r²SCAN predicts that Sc3Pt2Au3 (P-62m, #189) has an incompressibility of 129 GPa.
r2SCAN shifted to the HSE06 gap gives antifluorite K2O (Fm-3m) a long-wavelength refractive index of 1.69, a high-frequency relative permittivity of 2.87, a refractive index n (λ = 589 nm) of 1.75, an Abbe number (ν_d) of 16, an optical absorption edge at 1 μm⁻¹ (direct transitions only) of 3.67 eV and a theoretical absorption threshold measured from the band-gap energy of 0.51 eV.
r²SCAN gives Co4Ir (I4/m, #87) an imaginary part of the interband dielectric function at 0.5 eV of 74, an imaginary part of the interband dielectric function at 0.75 eV of 48, an imaginary part of the interband dielectric function at 1 eV of 39, an imaginary part of the interband dielectric function at 1.25 eV of 33, an imaginary part of the interband dielectric function at 1.5 eV of 30 and an imaginary part of the interband dielectric function at 2 eV of 25.
r2SCAN+rVV10 gives CuH2C10O4F12 (P-1, #2) an incompressibility of 13 GPa.